r²SCAN+D3(BJ) gives neutral S on the Se site (site 3 of 3) in In4Se3S [Pmm2] (32-atom cell) a mean outward shift of the defect site's first shell of neighbours of -0.032 Å and a largest shift of a host atom of 0.036 Å. r2SCAN gives neutral Cu on the Ni site in Cu3Ni3S8 [R-3m] (28-atom cell) a mean outward shift of the defect site's first shell of neighbours of 0.069 Å and a largest shift of a host atom of 0.108 Å. r2SCAN predicts that a neutral F vacancy in Cs2RbFeF6 [Fm-3m] (30-atom cell) has a mean outward shift of the defect site's first shell of neighbours of 0.089 Å and a largest shift of a host atom of 0.287 Å. r2SCAN predicts that a neutral Al vacancy (11-fold site) in RhAl6Ge2 [P31m] (54-atom cell) has a mean outward shift of the defect site's first shell of neighbours of -0.018 Å and a largest shift of a host atom of 0.270 Å. r2SCAN predicts that a neutral Te-on-Ag antisite in Rb5AgO2Te [P4/mmm] (36-atom cell) has a mean outward shift of the defect site's first shell of neighbours of 0.108 Å and a largest shift of a host atom of 0.108 Å. r2SCAN predicts that a neutral W vacancy (next to 8 Pt and 4 W) in WPt [Amm2] (36-atom cell) has a mean outward shift of the defect site's first shell of neighbours of -0.024 Å and a largest shift of a host atom of 0.067 Å. r²SCAN+D3(BJ) gives neutral Sb on the Cu site in Cu2YSb2S2O4 [I4/mmm] (44-atom cell) a mean outward shift of the defect site's first shell of neighbours of 0.229 Å and a largest shift of a host atom of 0.241 Å. r2SCAN predicts that a neutral Al vacancy in NbAlCN [P3m1] (36-atom cell) has a mean outward shift of the defect site's first shell of neighbours of 0.313 Å and a largest shift of a host atom of 0.340 Å. r2SCAN gives a neutral Ge vacancy (site 1 of 2) in Ru2LaBaGe2 [P4mm] (24-atom cell) a mean outward shift of the defect site's first shell of neighbours of -0.005 Å and a largest shift of a host atom of 0.207 Å. r2SCAN gives a neutral Cu vacancy in CuAsSe [Pnma] (24-atom cell) a mean outward shift of the defect site's first shell of neighbours of -0.085 Å and a largest shift of a host atom of 0.127 Å. r2SCAN predicts that a neutral N vacancy (site 2 of 2) in Ga3Sc2YN6 [C2/m] (36-atom cell) has a mean outward shift of the defect site's first shell of neighbours of 0.046 Å and a largest shift of a host atom of 0.107 Å. r2SCAN predicts that a neutral Nb vacancy (site 3 of 3) in TaNb3N4 [Amm2] (24-atom cell) has a mean outward shift of the defect site's first shell of neighbours of 0.118 Å and a largest shift of a host atom of 0.152 Å. r2SCAN predicts that a neutral Hg vacancy in HgAl2Po4 [I-4] (35-atom cell) has a mean outward shift of the defect site's first shell of neighbours of -0.371 Å and a largest shift of a host atom of 0.400 Å. r2SCAN predicts that neutral Y on the Sc site (site 5 of 6) in GaSc6YN8 [Pmm2] (32-atom cell) has a mean outward shift of the defect site's first shell of neighbours of 0.065 Å. r2SCAN predicts that a neutral Zn vacancy (next to 3 Sc and 6 Zn) in Zn2Sc [P-62m] (27-atom cell) has a mean outward shift of the defect site's first shell of neighbours of -0.079 Å and a largest shift of a host atom of 0.099 Å. r2SCAN predicts that a neutral Fe vacancy (site 4 of 6) in ZnFe14Mn [Cmmm] (32-atom cell) has a mean outward shift of the defect site's first shell of neighbours of -0.119 Å and a largest shift of a host atom of 0.129 Å. HSE06 predicts that a neutral Lu vacancy in lutetium fluoride [Pm-3m] (32-atom cell) has a mean outward shift of the defect site's first shell of neighbours of 0.064 Å and a largest shift of a host atom of 1.301 Å. r2SCAN predicts that a neutral Fe vacancy in FeRuSr2O6 [C2/m] (40-atom cell) has a mean outward shift of the defect site's first shell of neighbours of 0.132 Å and a largest shift of a host atom of 0.189 Å. r2SCAN gives a neutral Mg-on-Sc antisite (site 1 of 3) in MgSc5Pt4 [P4/mmm] (40-atom cell) a mean outward shift of the defect site's first shell of neighbours of 0.004 Å and a largest shift of a host atom of 0.078 Å. r2SCAN predicts that neutral Sc on the Cr site in Cr2ScRbO8 [C2/m] (36-atom cell) has a mean outward shift of the defect site's first shell of neighbours of 0.001 Å and a largest shift of a host atom of 1.030 Å. PBEsol predicts that a neutral Ni vacancy (next to 8 Co and 4 Ni) in Ni3PdCo3 [I4mm] (35-atom cell) has a mean outward shift of the defect site's first shell of neighbours of -0.034 Å and a largest shift of a host atom of 0.086 Å. r²SCAN+rVV10 gives neutral Se on the Pd site (site 2 of 2) in Pd3PtSe8 [C2/m] (36-atom cell) (remark: doubtful: the cell, or its vacuum, may be too small for this result) a mean outward shift of the defect site's first shell of neighbours of 0.167 Å and a largest shift of a host atom of 0.358 Å. PBEsol predicts that a neutral Cu vacancy in CuAgFeO4 [Imma] (28-atom cell) has a mean outward shift of the defect site's first shell of neighbours of 0.323 Å and a largest shift of a host atom of 0.413 Å. r2SCAN gives a neutral C vacancy in Hf2CSb [P6_3/mmc] (32-atom cell) a mean outward shift of the defect site's first shell of neighbours of 0.059 Å and a largest shift of a host atom of 0.059 Å. r2SCAN predicts that a neutral Cu vacancy in LaCu4P3 [P4/mmm] (32-atom cell) has a mean outward shift of the defect site's first shell of neighbours of -0.029 Å and a largest shift of a host atom of 0.072 Å. r2SCAN gives a neutral Ta vacancy in CoMnTa2 [P4/mmm] (32-atom cell) a mean outward shift of the defect site's first shell of neighbours of 0.054 Å and a largest shift of a host atom of 0.084 Å. PBEsol predicts that a neutral In vacancy in MgIn2Ga9 [P4/mmm] (24-atom cell) has a mean outward shift of the defect site's first shell of neighbours of -0.154 Å and a largest shift of a host atom of 0.465 Å. r²SCAN+D3(BJ) predicts that neutral N on the Ag site in AgCN4H4 [P-1] (40-atom cell) has a mean outward shift of the defect site's first shell of neighbours of 0.059 Å and a largest shift of a host atom of 1.431 Å. PBEsol predicts that a neutral Fe-on-Pd antisite (next to 4 Hf and 8 Pd) in HfFePd6 [P4/mmm] (32-atom cell) has a mean outward shift of the defect site's first shell of neighbours of -0.024 Å and a largest shift of a host atom of 0.046 Å. r2SCAN gives a neutral Se vacancy (site 5 of 5) in Zn3Cd3Se5Te [Cm] (36-atom cell) a mean outward shift of the defect site's first shell of neighbours of -0.363 Å and a largest shift of a host atom of 0.669 Å. r2SCAN predicts that a neutral In vacancy (next to 4 Ag, 4 In and 4 Sn) in Sn2In2Ag [I4mm] (25-atom cell) has a mean outward shift of the defect site's first shell of neighbours of -0.090 Å and a largest shift of a host atom of 0.228 Å. r2SCAN predicts that a neutral F vacancy in CdRaSbF [P4/nmm] (32-atom cell) has a mean outward shift of the defect site's first shell of neighbours of 0.124 Å and a largest shift of a host atom of 0.127 Å.